DFT results

zircon-type LuO4V, +1.5% biaxial strain in the (001) plane by HSE06 -> strain along the (001) plane normal -0.786 %
B7NP6 in I-4m2, +3% biaxial strain in the (001) plane by r2SCAN -> strain along the (001) plane normal -1.294 %
Co3FeMnNi3 in P4mm, +3.6% biaxial strain in the (001) plane by PBEsol -> strain along the (001) plane normal -4.067 %
CuFSeSr in P4/nmm, -0.75% biaxial strain in the (001) plane by r2SCAN -> strain along the (001) plane normal 0.863 %
AsCuOPd in P4/nmm, -0.75% biaxial strain in the (001) plane by r2SCAN -> strain along the (001) plane normal 0.865 %
FeIn3Ir4 in P4/mmm, +2.4% biaxial strain in the (001) plane by PBEsol -> strain along the (001) plane normal -3.718 %
AlFeSn in I4mm, +2.25% biaxial strain in the (001) plane by PBEsol -> strain along the (001) plane normal -2.564 %
Hf5Bi4 in I4/m, +1.6% biaxial strain in the (001) plane by r2SCAN -> strain along the (001) plane normal -1.183 %
Pb2CdSnS4 in P4mm, +1.5% biaxial strain in the (001) plane by r2SCAN -> strain along the (001) plane normal -0.645 %
LaNiRhSn2 in P4/nmm, -4.5% biaxial strain in the (001) plane by r2SCAN -> strain along the (001) plane normal 5.508 %
T-NbO4Y, -1% biaxial strain in the (001) plane by r2SCAN -> strain along the (001) plane normal 0.667 %
Ga5Mn2 in P4/mbm, -4.5% biaxial strain in the (001) plane by r2SCAN -> strain along the (001) plane normal 2.152 %